DFT results

CaIn2Bi2 (P63/mmc) was studied in PET-OMAD-S (machine-learned potential), where its elastic stiffness constant C44 equals 11.40 GPa, its Poisson's ratio (Voigt–Reuss–Hill average) equals 0.314, its longitudinal wave speed c_L in a polycrystal equals 2.826 km/s, its polycrystalline shear wave velocity equals 1.470 km/s and its Debye temperature Θ_D from the average sound velocity equals 151.8 K.